Relaxed structures from a DFT study of a Si vacancy near the interface of SiO2 on 4H-SiC(11-20)

They can include metastable forms and reference structures, such as a clean host or a free molecule. Learned potentials proposed many of the starting structures, and made any amorphous part.

A periodic cell (C80H4O57Si105, charge -2), relaxed in r2SCAN:
246
Lattice="10.6618 0 0 0 10.0772 0 0.455 0.5969 26.1351" pbc="T T T"
C 8.1 2.114 0.518
Si 2.802 0.153 0.622
C 2.819 2.077 0.575
C 6.412 9.519 0.609
Si 8.113 0.211 0.717
Si 4.567 5.186 0.719
C 4.547 7.076 0.659
C 10.048 7.221 0.747
Si 6.338 7.623 0.664
Si 1.012 2.629 0.752
Si 6.326 2.724 0.764
C 0.927 4.527 0.771
C 6.334 4.596 0.807
Si 9.916 5.351 0.785
C 1.085 9.513 0.762
Si 1.173 7.668 0.895
Si 9.014 2.727 2.139
Si 5.442 0.148 2.164
Si 0.12 0.169 2.23
C 5.456 2.036 2.248
C 0.114 2.053 2.248
Si 3.689 2.665 2.184
C 3.679 4.549 2.233
C 7.264 7.106 2.219
Si 9.041 7.769 2.243
C 3.669 9.614 2.194
C 9.007 9.656 2.23
C 9.021 4.619 2.263
Si 1.905 5.157 2.289
Si 7.242 5.221 2.306
Si 3.715 7.709 2.256
C 1.978 7.028 2.374
C 2.786 2.055 3.734
C 8.126 2.085 3.715
C 6.349 9.613 3.722
Si 2.793 0.163 3.755
Si 8.12 0.191 3.767
Si 1.004 2.675 3.794
Si 6.342 2.679 3.783
C 1.01 4.557 3.813
C 6.343 4.569 3.803
Si 4.571 5.195 3.786
Si 9.903 5.209 3.811
C 4.605 7.096 3.776
C 9.908 7.111 3.786
Si 1.03 7.714 3.834
Si 6.373 7.729 3.773
C 1.019 9.605 3.764
Si 0.123 0.162 5.32
Si 5.454 0.163 5.295
C 0.119 2.053 5.319
C 5.454 2.055 5.306
Si 3.675 2.678 5.301
Si 9.007 2.688 5.301
C 3.68 4.569 5.311
C 9.012 4.576 5.326
Si 1.906 5.196 5.347
Si 7.235 5.203 5.338
C 7.246 7.101 5.31
Si 3.693 7.719 5.323
Si 9.017 7.728 5.332
C 3.677 9.608 5.293
C 9.002 9.62 5.302
C 1.914 7.093 5.351
C 2.784 2.056 6.834
C 8.114 2.06 6.834
C 6.348 4.572 6.85
C 4.577 7.096 6.848
C 6.336 9.61 6.832
Si 2.785 0.161 6.852
Si 8.112 0.166 6.857
Si 1.006 2.678 6.874
Si 6.336 2.683 6.86
C 1.017 4.567 6.868
Si 4.573 5.199 6.863
Si 9.903 5.202 6.873
C 9.906 7.099 6.86
Si 1.021 7.719 6.888
Si 6.352 7.722 6.862
C 1.006 9.608 6.853
C 5.446 2.059 8.382
C 10.773 2.054 8.403
Si 3.67 2.681 8.396
Si 8.998 2.681 8.401
C 3.687 4.568 8.385
C 9.016 4.57 8.386
Si 1.911 5.195 8.419
Si 7.241 5.203 8.401
C 1.911 7.092 8.407
C 7.243 7.099 8.385
Si 3.688 7.718 8.403
Si 9.016 7.72 8.415
C 3.663 9.608 8.383
C 8.992 9.608 8.387
Si 5.442 10.241 8.395
Si 10.768 10.237 8.408
C 8.103 2.047 9.925
C 2.765 2.054 9.916
Si 6.327 2.697 9.945
C 1.018 4.563 9.94
C 6.377 4.582 9.908
Si 4.599 5.195 9.937
Si 9.907 5.195 9.938
C 4.586 7.095 9.916
C 9.912 7.094 9.941
Si 6.361 7.719 9.949
C 0.979 9.603 9.937
C 6.311 9.608 9.926
Si 2.752 10.238 9.937
Si 8.09 10.23 9.945
Si 0.996 2.677 9.968
Si 1.025 7.71 9.963
C 5.407 2.06 11.442
C 9.046 4.543 11.449
C 3.7 4.574 11.442
C 10.764 2.048 11.516
Si 3.656 2.694 11.466
Si 8.986 2.675 11.478
Si 1.958 5.177 11.481
Si 7.246 5.192 11.533
C 1.938 7.075 11.478
C 7.273 7.108 11.468
Si 3.714 7.717 11.472
Si 9.037 7.699 11.523
C 3.607 9.603 11.463
C 8.956 9.605 11.486
Si 10.733 10.228 11.496
Si 5.366 10.272 11.462
C 6.343 4.548 12.918
Si 10.069 5.117 12.922
C 2.756 2.039 12.992
C 8.047 2.079 12.996
Si 6.298 2.758 12.995
Si 4.685 5.193 12.981
C 9.973 6.978 13.004
C 4.7 7.09 12.952
Si 1.042 7.684 13.031
Si 6.448 7.833 13.007
C 0.91 9.558 13.027
C 6.185 9.704 12.988
Si 2.706 10.24 13.03
Si 7.944 10.27 12.987
Si 1.005 2.638 13.107
C 1.165 4.543 13.051
Si 3.845 7.745 14.427
Si 3.633 2.707 14.513
Si 8.886 2.822 14.463
C 9.252 4.661 14.509
C 2.061 7.196 14.539
C 8.547 9.346 14.484
C 3.651 9.594 14.511
Si 10.401 9.972 14.485
C 10.56 1.878 14.56
C 5.424 2.171 14.602
C 3.819 4.599 14.555
Si 2.1 5.312 14.595
Si 8.937 6.605 14.585
C 7.642 7.877 14.551
Si 5.417 10.282 14.712
H 8.199 9.893 15.368
H 2.924 2.269 15.734
O 5.851 3.103 15.679
Si 5.261 4.677 15.829
O 6.416 5.817 15.797
O 4.665 7.413 15.792
O 0.326 9.286 15.843
O 2.847 9.58 15.758
O 1.225 4.883 15.91
Si 1.682 8.399 15.927
O 6.074 9.452 15.941
O 0.297 2.148 15.975
O 8.415 2.349 15.991
Si 10.275 5.077 16.012
O 9.839 6.659 16.004
Si 6.342 7.634 15.985
Si 9.703 2.599 16.95
O 9.833 4.192 17.304
O 4.558 4.713 17.332
O 1.666 7.654 17.362
O 6.987 7.578 17.515
O 9.62 1.847 18.358
Si 4.646 4.316 18.863
Si 1.784 7.835 18.942
Si 7.223 8.214 18.951
O 8.669 8.968 19.047
O 4.082 2.835 19.162
O 3.369 8.055 19.228
O 5.93 9.155 19.256
O 6.183 4.335 19.371
O 0.708 8.966 19.421
O 3.724 10.457 19.612
O 3.79 5.298 19.823
O 1.45 6.501 19.815
Si 9.341 2.076 19.927
Si 4.448 9.066 19.868
Si 9.907 9.248 20.059
Si 3.365 1.815 20.156
O 1.773 2.061 20.179
O 7.802 2.444 20.216
O 7.269 7.166 20.195
O 9.771 0.686 20.606
O 10.215 3.236 20.642
Si 6.928 3.721 20.659
Si 2.53 5.711 20.732
Si 1.03 3.018 21.244
O 7.8 4.898 21.325
O 1.782 4.435 21.374
O 9.78 8.392 21.423
O 4.593 8.692 21.443
Si 7.227 6.379 21.591
O 3.774 1.88 21.724
O 5.883 3.303 21.802
O 3.08 6.596 21.983
O 5.705 6.39 22.166
Si 4.442 7.382 22.373
Si 5.032 2.246 22.645
O 1.026 2.34 22.734
O 8.15 6.993 22.776
Si 9.015 8.351 22.831
O 5.908 0.94 22.971
O 8.002 9.573 23.134
Si 7.193 0.661 23.911
O 8.088 2.019 23.929
O 4.41 7.878 23.913
O 4.53 2.894 24.029
O 10.041 3.772 24.036
O 10.151 8.28 23.988
Si 0.866 3.14 24.129
O 2.229 4.031 24.328
O 7.595 4.555 24.433
Si 8.649 3.299 24.744
Si 3.639 3.664 25.114
Si 3.961 8.342 25.38
Si 10.305 8.979 25.423
O 6.475 10.467 25.37
O 4.319 5.091 25.527
Si 7.766 5.793 25.499
O 7.445 7.417 25.466
O 0.971 9.953 25.534
O 3.868 9.982 25.481
O 9.152 10.113 25.533
O 0.769 2.451 25.602
H 6.016 2.883 25.731
O 9.377 5.653 25.676
O 2.47 7.74 25.707
H 1.908 5.524 26.037

A periodic cell (C80H4O57Si105, charge -2), relaxed in r2SCAN:
246
Lattice="10.6618 0 0 0 10.0772 0 0.455 0.5969 26.1351" pbc="T T T"
C 8.089 2.107 0.525
Si 2.792 0.147 0.625
C 2.809 2.074 0.579
C 6.4 9.511 0.616
Si 8.1 0.204 0.723
Si 4.559 5.181 0.731
C 4.536 7.069 0.659
C 10.034 7.216 0.745
Si 6.328 7.615 0.673
Si 1.001 2.623 0.756
Si 6.314 2.716 0.775
C 0.915 4.522 0.787
C 6.325 4.588 0.825
Si 9.905 5.344 0.799
C 1.075 9.507 0.768
Si 1.163 7.661 0.895
Si 9.001 2.719 2.15
Si 5.43 0.139 2.174
Si 0.107 0.161 2.237
Si 3.677 2.659 2.192
C 3.667 4.543 2.245
C 7.249 7.098 2.232
Si 9.027 7.761 2.248
C 3.656 9.607 2.199
C 8.993 9.649 2.236
C 0.101 2.045 2.252
C 5.444 2.029 2.26
C 9.008 4.612 2.278
Si 1.891 5.15 2.303
Si 7.229 5.213 2.328
Si 3.701 7.702 2.26
C 1.963 7.021 2.377
C 2.772 2.047 3.741
C 8.111 2.076 3.726
C 6.335 9.604 3.734
Si 2.779 0.154 3.762
Si 8.106 0.182 3.776
Si 0.988 2.667 3.803
Si 6.328 2.669 3.8
C 0.994 4.549 3.826
C 6.327 4.561 3.83
Si 4.554 5.187 3.801
Si 9.886 5.2 3.828
C 4.588 7.087 3.783
C 9.892 7.103 3.794
Si 1.014 7.706 3.84
Si 6.357 7.719 3.787
C 1.005 9.597 3.772
Si 0.108 0.152 5.329
Si 5.439 0.152 5.308
C 0.102 2.044 5.328
C 5.438 2.046 5.325
Si 3.658 2.668 5.311
Si 8.99 2.678 5.315
C 3.662 4.559 5.327
C 8.992 4.566 5.345
C 7.226 7.09 5.327
Si 3.674 7.709 5.33
Si 8.998 7.718 5.341
C 3.663 9.598 5.299
C 8.987 9.61 5.311
Si 1.885 5.187 5.362
Si 7.215 5.193 5.373
C 1.895 7.084 5.358
C 2.766 2.045 6.84
C 8.096 2.05 6.848
C 6.322 9.598 6.847
Si 0.986 2.669 6.885
Si 6.319 2.671 6.886
C 0.992 4.557 6.883
C 6.324 4.561 6.903
Si 4.548 5.188 6.883
Si 9.876 5.192 6.896
C 4.555 7.083 6.855
C 9.883 7.089 6.87
Si 0.999 7.709 6.895
Si 6.331 7.708 6.88
C 0.991 9.598 6.861
Si 2.77 10.227 6.859
Si 8.099 10.232 6.868
C 5.428 2.048 8.41
C 10.752 2.045 8.413
Si 3.648 2.667 8.402
Si 8.976 2.671 8.419
C 3.658 4.556 8.401
C 8.983 4.558 8.414
Si 1.878 5.187 8.436
C 1.886 7.084 8.413
C 7.215 7.083 8.409
Si 3.664 7.705 8.407
Si 8.99 7.709 8.425
C 3.653 9.594 8.387
C 8.98 9.599 8.396
Si 5.431 10.226 8.412
Si 10.755 10.229 8.418
Si 7.212 5.189 8.471
C 2.744 2.034 9.91
C 8.084 2.042 9.942
C 4.558 7.076 9.918
C 9.88 7.082 9.942
C 0.973 9.6 9.945
C 6.312 9.591 9.938
Si 2.752 10.219 9.941
Si 0.968 2.67 9.981
Si 6.311 2.674 9.982
C 0.976 4.555 9.952
C 6.332 4.561 10.029
Si 4.557 5.183 9.957
Si 9.861 5.187 9.973
Si 0.989 7.707 9.963
Si 6.336 7.7 9.973
Si 8.088 10.224 9.957
C 3.631 4.534 11.431
C 5.395 2.035 11.481
C 10.732 2.059 11.528
Si 3.626 2.655 11.454
Si 8.956 2.674 11.511
C 8.989 4.554 11.494
Si 1.882 5.188 11.493
C 1.889 7.081 11.469
C 7.24 7.09 11.494
Si 3.664 7.689 11.461
Si 9.011 7.705 11.515
C 3.639 9.577 11.459
C 8.968 9.596 11.476
Si 5.404 10.225 11.489
Si 10.738 10.235 11.512
Si 7.228 5.208 11.656
C 2.698 2.002 12.924
C 4.598 7.004 12.915
C 8.041 2.019 13.021
C 1.075 4.606 13.044
Si 4.462 5.136 12.989
Si 9.915 5.184 13.037
C 9.915 7.077 13.024
Si 1.016 7.709 13.036
C 0.965 9.586 13.025
C 6.252 9.619 13.008
Si 2.725 10.202 13.003
Si 8.044 10.196 13.037
Si 6.274 2.61 13.066
Si 0.977 2.712 13.098
Si 6.367 7.693 13.061
C 6.188 4.477 13.152
Si 3.827 7.645 14.426
Si 3.508 2.561 14.466
Si 8.954 2.762 14.461
C 9.182 4.511 14.482
C 2.038 7.182 14.542
C 3.684 9.492 14.48
C 8.976 9.517 14.483
Si 10.662 10.185 14.545
C 5.301 1.997 14.594
C 10.708 1.973 14.603
C 3.626 4.462 14.577
O 6.361 4.743 14.619
Si 1.929 5.297 14.632
C 7.193 7.269 14.563
Si 8.922 7.621 14.568
Si 5.404 10.195 14.621
H 8.476 9.898 15.384
H 2.812 2.051 15.66
Si 5.146 4.313 15.663
O 4.716 7.25 15.774
O 3.002 9.475 15.794
O 5.472 2.697 15.887
O 0.966 5.064 15.911
Si 9.97 5.263 15.886
O 9.702 6.894 15.873
Si 1.744 8.384 15.946
O 0.516 9.429 15.909
O 6.074 9.506 15.949
O 8.436 2.292 15.984
O 0.331 2.387 16.006
Si 6.28 7.837 15.953
Si 9.67 2.797 16.922
O 4.999 4.814 17.218
O 9.586 4.399 17.251
O 6.928 7.498 17.446
O 1.71 7.614 17.362
O 9.685 2.042 18.339
Si 4.761 4.391 18.756
Si 1.779 7.856 18.933
Si 7.234 8.148 18.885
O 3.995 2.984 18.978
O 8.662 8.937 18.964
O 5.955 9.085 19.21
O 3.329 8.197 19.252
O 6.211 4.293 19.446
O 0.675 8.962 19.366
O 3.958 0.513 19.549
O 3.876 5.449 19.613
O 1.488 6.517 19.807
Si 9.407 2.145 19.906
Si 4.489 9.125 19.856
Si 3.44 1.915 20.041
Si 9.881 9.262 19.993
O 7.321 7.112 20.129
O 1.83 1.997 20.15
O 7.872 2.468 20.263
O 9.785 0.707 20.505
Si 2.638 5.725 20.624
O 10.307 3.256 20.669
Si 7.003 3.732 20.725
Si 1.139 3.009 21.208
O 1.978 4.387 21.235
O 7.886 4.927 21.333
O 9.752 8.45 21.384
O 4.623 8.744 21.434
O 3.877 2.06 21.596
Si 7.283 6.399 21.567
O 6.027 3.351 21.938
O 3.169 6.583 21.901
O 5.761 6.439 22.135
Si 4.485 7.413 22.343
Si 5.061 2.297 22.643
O 1.115 2.381 22.721
O 8.183 7.025 22.757
Si 9.021 8.396 22.81
O 5.867 0.945 22.98
O 7.982 9.592 23.129
Si 7.16 0.664 23.914
O 8.057 2.018 23.943
O 4.398 7.876 23.896
O 4.481 2.89 24.021
O 10.03 3.74 24.015
O 10.161 8.321 23.963
Si 0.872 3.153 24.122
O 2.211 4.074 24.349
O 7.59 4.555 24.444
Si 8.64 3.293 24.748
Si 3.621 3.673 25.121
Si 3.953 8.334 25.371
Si 10.297 8.982 25.42
O 6.456 10.453 25.376
O 4.319 5.089 25.535
Si 7.762 5.784 25.517
O 7.444 7.407 25.478
O 0.961 9.954 25.541
O 3.855 9.974 25.482
O 9.14 10.11 25.538
O 0.771 2.454 25.593
H 5.999 2.879 25.742
O 9.374 5.632 25.686
O 2.46 7.734 25.705
H 1.895 5.524 26.055

A periodic cell (C80H4O57Si105, charge -2), relaxed in r2SCAN:
246
Lattice="10.6618 0 0 0 10.0772 0 0.455 0.5969 26.1351" pbc="T T T"
C 8.095 2.115 0.516
Si 2.796 0.154 0.616
C 2.818 2.078 0.574
C 6.408 9.522 0.609
Si 8.11 0.213 0.711
Si 4.562 5.19 0.715
C 4.541 7.079 0.654
C 10.04 7.224 0.735
Si 6.332 7.626 0.657
Si 1.012 2.634 0.759
Si 6.322 2.727 0.762
C 0.923 4.531 0.766
C 6.328 4.599 0.802
Si 9.91 5.354 0.778
C 1.076 9.516 0.751
Si 1.163 7.671 0.888
Si 9.011 2.731 2.135
Si 0.117 0.174 2.222
Si 5.439 0.152 2.16
C 5.453 2.04 2.247
Si 3.688 2.669 2.181
C 3.675 4.553 2.229
C 7.26 7.11 2.211
Si 3.71 7.714 2.248
Si 9.036 7.773 2.232
C 3.665 9.618 2.187
C 9.005 9.661 2.222
C 0.111 2.058 2.251
C 9.018 4.623 2.257
Si 1.901 5.163 2.283
Si 7.239 5.226 2.299
C 1.973 7.034 2.365
Si 2.791 0.169 3.748
C 2.784 2.061 3.73
C 8.124 2.091 3.71
C 6.347 9.618 3.715
Si 8.118 0.197 3.759
Si 1.002 2.682 3.792
Si 6.341 2.684 3.779
C 1.007 4.564 3.806
C 6.34 4.575 3.797
Si 4.568 5.2 3.779
Si 9.9 5.215 3.803
C 4.602 7.101 3.766
C 9.905 7.117 3.774
Si 1.026 7.721 3.823
Si 6.37 7.734 3.763
C 1.018 9.611 3.756
Si 0.124 0.17 5.311
Si 5.455 0.17 5.287
C 0.119 2.061 5.316
C 5.454 2.062 5.303
Si 3.675 2.685 5.294
Si 9.006 2.696 5.295
C 3.677 4.576 5.304
C 9.009 4.583 5.319
Si 1.903 5.204 5.338
Si 7.232 5.21 5.33
C 1.912 7.101 5.339
C 7.244 7.107 5.298
Si 3.69 7.726 5.311
Si 9.014 7.736 5.318
C 3.679 9.615 5.283
C 9.004 9.628 5.292
Si 2.789 0.17 6.842
Si 8.118 0.176 6.846
C 2.786 2.065 6.826
C 8.116 2.07 6.829
C 6.343 4.579 6.844
C 4.575 7.103 6.832
C 9.904 7.109 6.844
Si 6.35 7.73 6.845
C 1.011 9.618 6.842
C 6.341 9.618 6.822
Si 1.008 2.689 6.868
Si 6.338 2.691 6.857
C 1.013 4.577 6.859
Si 4.569 5.207 6.855
Si 9.9 5.211 6.865
Si 1.019 7.729 6.872
C 5.451 2.066 8.381
C 10.779 2.069 8.398
Si 3.674 2.689 8.386
Si 9.002 2.694 8.396
C 3.68 4.577 8.377
C 9.011 4.581 8.379
Si 1.904 5.208 8.409
Si 7.235 5.208 8.395
C 1.908 7.106 8.39
C 7.24 7.105 8.366
Si 3.685 7.727 8.383
Si 9.012 7.731 8.393
C 3.674 9.616 8.37
C 9.004 9.622 8.373
Si 5.452 10.25 8.385
Si 10.78 10.253 8.398
C 2.777 2.063 9.905
C 8.115 2.068 9.923
Si 6.336 2.698 9.947
C 1.009 4.583 9.929
C 6.361 4.583 9.905
Si 4.585 5.2 9.931
Si 9.895 5.208 9.936
C 4.581 7.101 9.892
C 9.906 7.107 9.913
Si 1.016 7.733 9.937
Si 6.357 7.726 9.919
C 1.001 9.626 9.926
C 6.337 9.615 9.909
Si 2.78 10.25 9.927
Si 8.112 10.252 9.93
Si 1.004 2.698 9.962
C 3.67 4.572 11.432
C 1.914 7.109 11.446
C 7.264 7.104 11.429
Si 3.687 7.72 11.432
C 3.662 9.609 11.45
C 5.436 2.053 11.462
C 10.776 2.088 11.514
Si 3.672 2.695 11.451
Si 8.996 2.702 11.488
C 9.024 4.581 11.454
Si 1.925 5.211 11.475
Si 7.23 5.197 11.518
Si 9.03 7.734 11.47
C 8.998 9.625 11.452
Si 5.43 10.254 11.466
Si 10.772 10.268 11.487
C 6.29 4.545 12.904
C 4.619 7.05 12.894
Si 6.355 7.709 12.946
C 2.759 2.056 12.95
C 8.081 2.052 13.005
Si 6.328 2.732 13.04
C 1.104 4.633 13.036
Si 4.615 5.16 12.992
Si 9.945 5.218 12.993
C 9.948 7.107 12.985
Si 1.05 7.751 13.003
C 0.992 9.629 13.011
C 6.293 9.625 12.991
Si 8.064 10.227 13
Si 2.768 10.257 13.005
Si 1.026 2.737 13.089
Si 3.816 7.714 14.386
Si 3.616 2.635 14.487
Si 8.956 2.797 14.458
C 9.213 4.58 14.485
C 2.038 7.235 14.51
C 7.242 7.252 14.503
Si 9.027 7.611 14.542
C 8.957 9.506 14.463
C 3.719 9.561 14.484
Si 10.664 10.202 14.52
C 10.712 2.012 14.589
C 5.416 2.084 14.61
C 3.735 4.54 14.578
Si 2.008 5.342 14.603
Si 5.499 10.16 14.674
H 8.446 9.856 15.367
H 2.911 2.149 15.69
O 5.738 2.969 15.754
O 4.553 7.272 15.773
O 6.208 9.209 15.793
O 2.997 9.542 15.781
O 1.038 5.084 15.881
Si 10.057 5.283 15.899
O 9.751 6.913 15.869
Si 1.762 8.427 15.941
O 0.512 9.456 15.886
O 8.478 2.327 15.986
O 0.366 2.391 15.992
Si 5.049 4.484 15.958
Si 6.201 7.279 16.047
O 6.22 5.558 16.147
Si 9.719 2.804 16.929
O 9.672 4.412 17.246
O 4.227 4.471 17.391
O 1.676 7.646 17.352
O 6.894 7.471 17.541
O 9.719 2.049 18.342
Si 4.508 4.188 18.926
Si 1.731 7.789 18.942
Si 7.125 8.184 18.94
O 8.586 8.915 19.003
O 5.826 9.149 19.196
O 4.15 2.657 19.278
O 6.061 4.372 19.347
O 3.326 7.951 19.257
O 0.635 8.919 19.38
O 3.522 10.341 19.721
O 1.369 6.471 19.83
Si 9.302 2.116 19.885
O 3.622 5.119 19.9
Si 4.375 9.004 19.88
Si 9.83 9.225 20.004
O 7.745 2.477 20.095
O 1.736 2.134 20.225
O 7.153 7.198 20.233
Si 3.295 1.734 20.251
O 9.685 0.678 20.488
Si 6.855 3.722 20.594
O 10.122 3.208 20.75
Si 2.412 5.679 20.789
Si 0.949 3.022 21.316
O 7.732 4.89 21.276
O 9.719 8.408 21.395
O 4.607 8.627 21.44
O 1.614 4.476 21.506
Si 7.167 6.361 21.6
O 5.837 3.251 21.745
O 3.714 1.804 21.813
O 3.028 6.587 21.993
O 5.658 6.324 22.21
Si 4.408 7.338 22.386
Si 5.012 2.227 22.652
O 0.996 2.286 22.779
O 8.12 6.975 22.763
Si 8.982 8.34 22.817
O 5.898 0.931 22.98
O 7.976 9.56 23.141
Si 7.185 0.658 23.916
O 8.082 2.016 23.926
O 4.388 7.864 23.915
O 4.553 2.917 24.031
O 10.129 8.277 23.968
O 10.04 3.772 24.051
Si 0.856 3.122 24.153
O 2.225 4.005 24.334
O 7.589 4.554 24.428
Si 8.641 3.297 24.743
Si 3.64 3.662 25.116
Si 3.951 8.342 25.378
Si 10.296 8.977 25.405
O 6.466 10.474 25.375
O 4.307 5.096 25.527
Si 7.759 5.795 25.492
O 7.436 7.419 25.458
O 0.962 9.953 25.522
O 3.861 9.983 25.474
O 9.143 10.113 25.525
O 0.755 2.444 25.627
H 6.012 2.885 25.73
O 9.369 5.658 25.671
O 2.459 7.74 25.703
H 1.905 5.525 26.032

A periodic cell (C80H4O57Si105, charge -1, net moment 1 μB), relaxed in r2SCAN:
246
Lattice="10.6618 0 0 0 10.0772 0 0.455 0.5969 26.1351" pbc="T T T"
C 8.11 2.119 0.516
Si 2.81 0.16 0.618
C 2.832 2.083 0.58
C 6.424 9.526 0.614
Si 8.126 0.217 0.71
Si 4.577 5.195 0.716
C 4.556 7.084 0.657
C 10.053 7.229 0.736
Si 6.348 7.631 0.662
Si 1.028 2.641 0.767
Si 6.337 2.732 0.764
C 0.94 4.538 0.771
C 6.344 4.604 0.806
Si 9.927 5.359 0.778
C 1.09 9.521 0.752
Si 1.175 7.677 0.892
Si 9.028 2.738 2.134
Si 0.133 0.181 2.223
Si 5.455 0.158 2.16
Si 3.705 2.676 2.183
C 3.692 4.561 2.234
C 7.276 7.116 2.218
Si 9.052 7.78 2.233
C 3.681 9.625 2.19
C 9.021 9.667 2.223
C 5.469 2.047 2.251
C 0.128 2.065 2.258
C 9.035 4.629 2.259
Si 1.919 5.171 2.285
Si 7.256 5.232 2.302
Si 3.725 7.721 2.251
C 1.988 7.042 2.371
Si 2.809 0.177 3.747
C 2.802 2.069 3.734
C 8.142 2.098 3.713
C 6.365 9.626 3.717
Si 8.136 0.205 3.756
Si 1.02 2.69 3.794
Si 6.359 2.692 3.779
C 1.025 4.572 3.812
C 6.358 4.583 3.804
Si 4.586 5.209 3.781
Si 9.918 5.223 3.803
C 4.619 7.109 3.773
C 9.922 7.125 3.779
Si 1.044 7.729 3.826
Si 6.387 7.742 3.767
C 1.035 9.619 3.759
Si 0.143 0.179 5.309
Si 5.474 0.178 5.281
C 0.138 2.07 5.321
C 5.473 2.071 5.306
Si 3.694 2.694 5.293
Si 9.026 2.705 5.291
C 3.697 4.585 5.312
C 9.028 4.592 5.323
Si 1.922 5.213 5.34
Si 7.251 5.219 5.333
C 1.93 7.11 5.347
C 7.261 7.116 5.309
Si 3.708 7.735 5.314
Si 9.032 7.745 5.319
C 3.698 9.624 5.286
C 9.023 9.636 5.292
Si 2.809 0.179 6.838
Si 8.138 0.186 6.838
C 2.806 2.074 6.829
C 8.137 2.08 6.829
C 4.593 7.113 6.845
C 1.031 9.628 6.845
C 6.362 9.627 6.816
Si 1.028 2.699 6.865
Si 6.359 2.701 6.852
C 1.033 4.587 6.866
C 6.364 4.59 6.855
Si 4.589 5.216 6.858
Si 9.92 5.222 6.862
C 9.922 7.119 6.854
Si 1.037 7.739 6.876
Si 6.369 7.74 6.853
C 5.473 2.078 8.38
C 10.8 2.08 8.401
Si 3.694 2.699 8.38
Si 9.024 2.706 8.386
C 3.7 4.588 8.387
C 9.032 4.593 8.382
Si 1.925 5.219 8.41
Si 7.255 5.221 8.4
C 1.925 7.117 8.403
C 7.257 7.117 8.39
Si 3.704 7.737 8.389
Si 9.031 7.744 8.398
C 3.696 9.626 8.371
C 9.027 9.633 8.369
Si 5.474 10.259 8.366
Si 10.801 10.264 8.392
C 2.799 2.072 9.903
C 8.136 2.083 9.917
Si 6.358 2.716 9.935
C 1.034 4.594 9.939
C 6.381 4.601 9.922
Si 4.602 5.212 9.938
Si 9.919 5.223 9.927
C 4.592 7.11 9.914
C 9.92 7.12 9.932
Si 1.031 7.744 9.944
Si 6.371 7.737 9.942
C 1.024 9.636 9.926
C 6.362 9.626 9.886
Si 2.8 10.256 9.919
Si 8.137 10.265 9.912
Si 1.027 2.708 9.955
C 5.454 2.074 11.447
Si 3.69 2.702 11.439
C 9.045 4.6 11.445
C 3.69 9.61 11.446
C 9.031 9.637 11.437
Si 5.447 10.281 11.402
C 10.798 2.1 11.514
Si 9.022 2.717 11.466
C 3.697 4.582 11.458
Si 1.942 5.226 11.482
Si 7.254 5.207 11.528
C 1.912 7.121 11.475
C 7.275 7.119 11.495
Si 3.699 7.72 11.452
Si 9.04 7.751 11.485
Si 10.805 10.278 11.479
C 2.771 2.044 12.931
C 6.348 4.535 12.944
C 4.638 7.042 12.928
C 6.316 9.672 12.887
C 8.107 2.06 12.976
Si 6.358 2.723 13.018
C 1.103 4.65 13.046
Si 4.647 5.151 13.019
Si 9.941 5.249 12.972
Si 1.046 7.76 13.038
Si 6.34 7.79 12.984
C 1.035 9.637 13.012
Si 2.81 10.24 13
Si 8.108 10.259 12.956
Si 1.046 2.752 13.076
C 9.893 7.142 13.056
Si 8.977 2.748 14.436
Si 3.849 7.671 14.434
C 9.039 9.63 14.443
Si 3.622 2.588 14.456
C 9.208 4.545 14.453
C 2.061 7.231 14.538
C 3.786 9.518 14.509
Si 5.557 10.167 14.522
Si 10.741 10.253 14.508
C 5.433 2.036 14.572
C 10.756 2.054 14.59
C 3.73 4.497 14.595
Si 1.99 5.339 14.615
Si 8.952 7.788 14.608
C 7.047 7.798 14.771
H 8.553 10.053 15.328
O 6.56 9.148 15.433
H 2.948 2.073 15.666
O 5.671 2.818 15.795
O 4.589 7.202 15.844
O 3.083 9.508 15.82
O 0.952 5.128 15.856
Si 9.981 5.322 15.907
O 9.587 6.924 15.892
O 0.576 9.486 15.872
O 8.481 2.317 15.964
O 0.373 2.454 15.997
Si 5.007 4.328 15.975
O 6.294 5.308 16.047
Si 1.801 8.432 15.964
Si 6.187 6.92 16.128
Si 9.704 2.818 16.927
O 9.595 4.43 17.229
O 4.254 4.457 17.416
O 1.659 7.632 17.355
O 6.784 7.307 17.592
O 9.715 2.068 18.334
Si 4.504 4.18 18.969
Si 1.705 7.766 18.953
Si 7.085 8.083 18.966
O 8.557 8.79 18.959
O 5.811 9.083 19.161
O 4.114 2.662 19.307
O 3.296 7.943 19.257
O 6.06 4.365 19.363
O 0.594 8.886 19.365
O 3.56 10.33 19.718
O 1.349 6.447 19.838
Si 9.281 2.087 19.88
O 3.62 5.147 19.896
Si 4.368 8.97 19.882
Si 9.779 9.16 19.982
O 7.73 2.467 20.077
O 1.719 2.065 20.246
Si 3.288 1.704 20.278
O 7.113 7.144 20.276
O 9.603 0.618 20.427
Si 6.85 3.703 20.613
O 10.112 3.143 20.773
Si 2.397 5.662 20.802
Si 0.944 2.974 21.333
O 7.728 4.857 21.315
O 9.679 8.367 21.384
O 4.618 8.577 21.43
O 1.616 4.431 21.483
O 5.812 3.225 21.737
Si 7.15 6.321 21.657
O 3.704 1.772 21.836
O 3.009 6.567 22.007
O 5.639 6.278 22.255
Si 4.396 7.309 22.404
Si 5.006 2.204 22.668
O 1.003 2.262 22.801
O 8.108 6.961 22.797
Si 8.975 8.326 22.828
O 5.904 0.917 22.986
O 7.981 9.556 23.141
Si 7.195 0.655 23.922
O 8.085 2.018 23.924
O 4.382 7.869 23.916
O 4.561 2.911 24.04
O 10.051 3.767 24.049
O 10.139 8.281 23.962
Si 0.865 3.117 24.165
O 2.235 4.002 24.333
O 7.602 4.557 24.431
Si 8.651 3.297 24.743
Si 3.65 3.665 25.122
Si 3.961 8.348 25.385
Si 10.309 8.982 25.402
O 6.478 10.474 25.381
O 4.32 5.099 25.529
Si 7.776 5.798 25.496
O 7.455 7.424 25.466
O 0.975 9.958 25.523
O 3.874 9.988 25.477
O 9.155 10.116 25.521
O 0.765 2.45 25.641
H 6.025 2.889 25.735
O 9.387 5.659 25.671
O 2.472 7.743 25.71
H 1.923 5.53 26.036
